Computed values

compound	case	theory	remark	result
zincblende CdTe	zinc-for-cadmium substitution, neutral charge state	r²SCAN + T-matrix	not checked against measurements; a lower structure may have been missed; this charge state may not be the stable one	resonance frequency for phonon scattering 1.6 THz
gas-phase dissociative ionization e⁻ + Mo(EtCp)H2 → Mo(EtCp)H + H⁺ + 2 e⁻	-	r²SCAN-D4//ωB97X-D3(BJ)	not checked against measurements; a ground state's spin is unsure	0 K thermochemical threshold energy 16.46 eV
clean Ge(001)-2×1	reaction SnCl4(g) → SnCl3* + Cl* (dissociative adsorption; the two halves go to neighbouring atoms of two dimers in one row) at whichever two nearby dimer atoms give the lowest path (bare Ge and bare Ge), 2.56 nm² cell	rev-vdW-DF2//r²SCAN+rVV10	not checked against measurements	E(product) − E(separated reactants) -2.43 eV
gaseous WO(OH)2	name: dihydroxooxotungsten	ωB97M-V//ωB97X-D3(BJ)	-	change in cation energy upon geometry optimization from the neutral structure -0.16 eV; anion relaxation energy (E_relaxed − E_neutral geometry) -0.68 eV